First-principles data

formula	space group	case	functional	remark	result
gas-phase reaction Cu(hfac)(SMe2) → Cu(hfac) + Me2S	-	hfac: hexafluoroacetylacetonato	a collision-limit estimate on ωB97M(2)//PBE0-D3(BJ)	not checked against measurements	log10 of an upper bound on the high-pressure rate constant in s⁻¹ (200 °C) 0.6; log10 of an upper bound on the high-pressure rate constant in s⁻¹ (300 °C) 3.7; log10 of an upper bound on the high-pressure rate constant in s⁻¹ (400 °C) 5.8
SiH3⁻ + Sc(SiH3)2 fragmentation channel in DEA to gaseous Sc(SiH3)3	-	-	r²SCAN-D4//ωB97X-D3(BJ)	not checked against measurements; an electronic state is unsure	thermochemical threshold energy at 0 K 0.91 eV
the reaction acac* + HCOOH* → Hacac* + HCOO* on Mo(111)	-	Hacac: acetylacetone (enol), acac: acetylacetonate	r²SCAN+rVV10//rev-vdW-DF2	not checked against measurements	reaction energy (each species adsorbed separately) -0.01 eV
3C-SiC	-	Ag_C defect, charge state +3	r²SCAN + T-matrix	not checked against measurements; the defect's scattering is probably a little low; a weak resonance can come from the cell's size	resonant phonon-scattering frequency 2.2 THz
gas-phase dissociative ionization e⁻ + AsEt3 → AsEt2⁺ + C2H5 + 2 e⁻	-	-	r²SCAN-D4//ωB97X-D3(BJ)	not checked against measurements	thermochemical threshold energy at 0 K 9.82 eV
CaF2	Fm-3m	fluorite structure, (001)[100] shear, other stress components relaxed	DFT-r2SCAN	past the first instability in r2SCAN	stiffness of the softest long-wavelength acoustic wave (at 24.5% shear strain) 5.8 GPa; stiffness of the softest long-wavelength acoustic wave (at 28% shear strain) -0.6 GPa; stiffness of the softest long-wavelength acoustic wave (at 31.5% shear strain) -7.6 GPa; stiffness of the softest long-wavelength acoustic wave (at 35% shear strain) -14.8 GPa
W2N	I4_1/amd	Cu_W defect	RPBE on r²SCAN geometries	not checked against measurements; the host's order may not be its lowest	solution energy (against bulk Cu and bulk W) 0.27 eV
a free-standing (011) film of 8 cation layers cut from monoclinic (P21/c) HfO2	-	with 1 HF taken up on each face per 37 Å² cell	r²SCAN+rVV10	not checked against measurements; sensitive to the arrangement of H; the k-mesh can miss a band edge	ionisation energy (mean of both faces) 7.64 eV; electron affinity (mean of both faces) 2.95 eV; theoretical band gap (counting any surface states) 4.70 eV
single I-for-Ti substitution 4.6 Å deep in the Si/Ti-terminated C54-TiSi2(131) slab	-	crystal axes a, b, c in order of increasing length	rev-vdW-DF2	this method missed its lab check on pure metals; metastable, as a structure with a displaced host atom lies lower	substitution energy (I taken from gaseous HI minus ½ H2, Ti returned to solid Ti) 6.04 eV
aqueous cleavage of the In-O bond of [In(OH)3-OSi(OH)3]⁻ (a cluster model of a silicate of In) by HF with H3O⁺	-	reactants plus 3 explicit H2O, preformed etchant complex conc. 1 M, incoming group attaches to the metal first	r²SCAN-D4/SMD//B3LYP-D4	this method missed its lab check; includes the metal's uptake of water; the metal may hold too few waters; forms with a further bridge, which can be much lower, were left out	Gibbs energy of the product complex relative to the separated reactants (25 °C) -87.3 kJ/mol
a-Al2O3 with a surface OH coverage of 7.2 per nm²	-	reaction C3H9OSi* + H* → C3H10OSi at a full inhibitor layer of hexamethyldisilazane (bound by SiMe3(NHSiMe3) + H* → SiC3H9* + SiC3H11N; 2.7 per nm²), simulation cell cross-section 1.11 nm²	transition-state theory on r²SCAN+rVV10	this method missed its lab check on layers' densities and losses; one patch of a glass that a learned potential made; the slab has a lower form	log10 of the net rate per site in s⁻¹, ignoring competing reactions (150 °C) 3.3; log10 of the net rate per site in s⁻¹, ignoring competing reactions (250 °C) 6.2; log10 of the net rate per site in s⁻¹, ignoring competing reactions (350 °C) 8.2; log10 of the net rate per site in s⁻¹, ignoring competing reactions (450 °C) 9.6
tetragonal (P42/nmc) Hf0.5Zr0.5O2:Al with Al at a cation-site fraction of 6.25% and compensating V_O at an O-site fraction of 1.56%	-	εxx = εyy = +2% referred to the polar phase's (111) plane, this phase's own lowest-energy orientation, one SQS realization, Hf15Zr15Al2O63	r²SCAN+rVV10	not checked against measurements; the tetragonal cell is distorted, and is tetragonal only on average	mean optical permittivity 4.76
pristine Si–Co–Si trilayer-terminated CoSi2(111)	-	full inhibitor layer of butanethiol (bound by BuSH → C4H9S* + H*), 3.6 molecules per nm² in a 1.10 nm² surface cell	rev-vdW-DF2//r²SCAN+rVV10	r2SCAN+rVV10 missed its lab check on layers' densities and losses	mean reaction energy per molecule -1.87 eV; reaction energy of putting back the most weakly held molecule -1.52 eV
Ta(NtBu)(NEt2)3 adsorbed on bare bixbyite Y2O3(111)	-	adsorbed without dissociation, 0.52/nm²	HSE06-D3//r²SCAN+rVV10	not checked against measurements	adsorption energy (negative if bound) -3.25 eV
bond scission of adsorbed WOF that gives WO* and F* on tungsten (110)	-	-	harmonic transition-state theory on rev-vdW-DF2	this method missed its lab check on barriers	log10 of the forward rate constant in s⁻¹ (200 °C) -0.6; log10 of the forward rate constant in s⁻¹ (300 °C) 1.7; log10 of the forward rate constant in s⁻¹ (400 °C) 3.3; log10 of the backward rate constant in s⁻¹ (300 °C, per site at unit coverages) 10.9
beta-Ga2O3	-	Ag_Ga defect, 6-fold O-coordinated Ga site, mean distance 2.00 Å, total magnetic moment 1 μB for q = +1 and 2 μB for q = 0	HISS	such values missed their lab check	emission width at 0 K (electron capture at charge +1) 0.61 eV